Task: estimate the r2SCAN+rVV10 result for the reaction O-H* + Ti(NEtMe)4 → O-Ti(NEtMe)3* + HNEtMe (first ligand exchange) on SiO₂(101) (α-cristobalite, 4.9 single silanols/nm²) (1.63 nm² supercell) (remark: the saddle covers only a later part of the step; so low a frequency is only rough).
Answer: transition-state ν_imag (lower bound) 55 cm^-1